Calculated properties

We ran LAK ΔSCF on r2SCAN geometries on a Zn atom (with a share of the trapped electrons; neighbours O at 1.85, 1.88 and 1.95 Å; nearest metal In at 2.89 Å; 3.29 Å from the defect) at an O vacancy (charge 0; the missing O was bonded to 2 Ga and 1 Zn; nearest metals In at 2.1 Å, Zn at 2.1 Å, Ga at 2.2 Å, Ga at 2.9 Å and In at 3.2 Å) in amorphous-phase InGaZnO4 (remark: not checked against measurements; a learned potential made the glass) and found that its ΔBE(Zn 2p) relative to the Zn mean in the defect-free film is 0.37 eV.